DFT results

Calculations on SrB2PtO6 (R-3) ((0001) plane strained biaxially by -2.4%) with HSE06 yield a calculated bandgap energy of 4.2 eV.

With PBEsol, we obtain for In2Ga5PSb6 (R3m) (cell parameters taken from In2Ga5PAs6) a calculated bandgap energy of 0.0 eV.